1. amorphous mixed oxide of indium, gallium and zinc in the atomic proportions 3:1:2, O atom (bonded to 3 In and 1 Zn at 2.10 to 2.35 Å), defect-free, melt-quenched sample 2: LAK on r²SCAN geometries (remark: such values missed their lab check; a learned potential made the glass; the sign means little, as η is near 1) ¹⁷O NMR quadrupolar coupling parameter C_Q -1.25 MHz
2. amorphous InGaZnO4 of low density (5.53 g/cm³), O atom (bonded to 2 Ga and 1 Zn at 1.87 to 1.93 Å), defect-free, quenched sample 7: DFT (r2SCAN) (remark: such values missed their lab check; a learned potential made the glass) ¹⁷O NMR quadrupolar coupling parameter C_Q 4.84 MHz, EFG asymmetry parameter η 0.89
3. amorphous mixed oxide of indium, gallium and zinc in the atomic proportions 2:1:1, O atom (bonded to 2 In and 1 Zn; 2.81 Å from the defect) at an O vacancy (charge +2; the missing O was bonded to 2 In and 1 Zn; nearest metals In at 2.2 Å, Zn at 2.4 Å, In at 2.4 Å, In at 3.1 Å and Zn at 3.2 Å): LAK on r²SCAN geometries (remark: such values missed their lab check; a learned potential made the glass) ¹⁷O NMR quadrupolar coupling parameter C_Q 2.81 MHz
4. amorphous mixed oxide of indium, gallium and zinc in the atomic proportions 1:1:4, O atom (bonded to 2 Ga and 1 Zn at 1.85 to 2.01 Å), defect-free, melt-quenched sample 1: r²SCAN with semicore states (remark: such values missed their lab check; a learned potential made the glass) ¹⁷O NMR quadrupolar coupling parameter C_Q 4.26 MHz
5. amorphous mixed oxide of indium, gallium and zinc in the atomic proportions 4:1:1, O atom (bonded to 3 In; 3.03 Å from the defect) at interstitial H (charge +1; as a hydroxyl; nearest metals Ga at 2.4 Å, In at 2.7 Å, In at 2.7 Å, Ga at 2.9 Å and Ga at 3.1 Å): LAK on r²SCAN geometries (remark: such values missed their lab check; a learned potential made the glass) ¹⁷O NMR quadrupolar coupling parameter C_Q 4.36 MHz
6. am-Ga2O3, O atom (bonded to 3 Ga at 1.86 to 1.94 Å) (the highest in coupling of 3 such), defect-free, melt-quenched sample 2: r²SCAN with semicore states (remark: such values missed their lab check; a learned potential made the glass) ¹⁷O NMR quadrupolar coupling parameter C_Q 5.79 MHz
7. amorphous mixed oxide of indium, gallium and zinc in the atomic proportions 1:1:2, O atom (bonded to 2 In and 2 Zn; 3.46 Å from the defect) at interstitial H (charge +1; as a hydroxyl; nearest metals Zn at 2.2 Å, Zn at 2.5 Å, Zn at 2.5 Å, In at 2.7 Å and Zn at 3.1 Å): LAK on r²SCAN geometries (remark: such values missed their lab check; a learned potential made the glass) ¹⁷O NMR quadrupolar coupling parameter C_Q 2.36 MHz
8. amorphous In-Ga oxide (In:Ga = 1:1), O atom (bonded to 2 In and 2 Ga at 1.92 to 2.28 Å), defect-free, quenched sample 1: LAK on r²SCAN geometries (remark: such values missed their lab check; a learned potential made the glass) ¹⁷O NMR quadrupolar coupling parameter C_Q -2.54 MHz